We ran r²SCAN+D3(BJ) on Hf6AlGaP (P-6, hexagonal) and found that its density of states within about 0.2 eV of the Fermi level is 0.533 states/eV per atom.

When La2Zn5Al3 (P-4m2, tetragonal) (pressure: 1.5 GPa) is calculated with r2SCAN (remark: doubtful), the density of states within about 0.2 eV of the Fermi level is 0.364 states/eV per atom.

When Nb5Ga2C3 (R-3m, rhombohedral) is calculated with LDA, the density of states within about 0.2 eV of the Fermi level is 0.333 states/eV per atom.

When GaN4 (C2/m, monoclinic) is calculated with LDA, the density of states within about 0.2 eV of the Fermi level is 0.307 states/eV per atom.

We ran r2SCAN on Ag2Ta2Se5S (Cm) (-2% uniaxial strain along [010]) and found that its density of states within about 0.2 eV of the Fermi level is 0.055 states/eV per atom, its energy relative to the unstrained cell is 3.824 meV/atom and its uniaxial stress, positive in tension is -2.787 GPa.

We ran r2SCAN on Al2VCr2N5 (R3m, rhombohedral) (fixed Hf2VCr2N5 cell) (remark: doubtful) and found that its density of states within about 0.2 eV of the Fermi level is 0.112 states/eV per atom, its spin polarisation near the Fermi level is -94.81 % and its largest spin moment on one atom is 2.931 μB.

We ran PBEsol on Mn6FeAlO2 (Fm-3m, cubic) and found that its density of states within about 0.2 eV of the Fermi level is 0.974 states/eV per atom, its spin polarisation near the Fermi level is -15.95 %, its shear modulus (Hill average) is 43.31 GPa, its Young's modulus (Hill average) is 112.2 GPa, its elastic constant C11 is 163.9 GPa and its elastic constant C12 is 55.34 GPa.

When YNi4Cd (F-43m, cubic) ((001) plane strained biaxially by +0.5%) is calculated with LDA, the density of states within about 0.2 eV of the Fermi level is 0.787 states/eV per atom.

We ran BEEF-vdW on Cd4Sb2Se (I4/mmm) (on the lattice of Cd4Sb2S) and found that its density of states within about 0.2 eV of the Fermi level is 0.505 states/eV per atom.

When Mn7Pb (Fm-3m, cubic) is calculated with TM, the density of states within about 0.2 eV of the Fermi level is 1.114 states/eV per atom, the spin polarisation near the Fermi level is -52.69 % and the largest spin moment on one atom is 3.781 μB.

When DyLi2Pb (Fm-3m, cubic) (fixed DyPd2Pb cell) is calculated with PBEsol (remark: doubtful), the density of states within about 0.2 eV of the Fermi level is 1.898 states/eV per atom.

When A15 Mo3Si ((001) plane strained biaxially by +3%) is calculated with r2SCAN, the density of states within about 0.2 eV of the Fermi level is 0.494 states/eV per atom, the energy relative to the unstrained cell is 41.44 meV/atom and the mean in-plane stress, positive in tension is 14.62 GPa.

When NiAs-type NbS (P63/mmc, hexagonal) is calculated with GW (G0W0 from PBEsol), the density of states within about 0.2 eV of the Fermi level is 0.665 states/eV per atom and the mean Fermi velocity is 5.651 10⁵ m/s.

We ran r2SCAN on LiNi5 (R32) and found that its density of states within about 0.2 eV of the Fermi level is 1.107 states/eV per atom, its spin polarisation near the Fermi level is -74.72 %, its largest spin moment on one atom is 0.691 μB and its energy relative to the P-62m structure is -12.18 meV/atom.

We ran r²SCAN+D3(BJ) on Rb2Ga2PbSn (P4mm, tetragonal) (remark: doubtful) and found that its density of states within about 0.2 eV of the Fermi level is 0.375 states/eV per atom.

When Sr2N (R-3m, rhombohedral) is calculated with r²SCAN+D3(BJ), the density of states within about 0.2 eV of the Fermi level is 0.292 states/eV per atom and the mean Fermi velocity is 5.089 10⁵ m/s.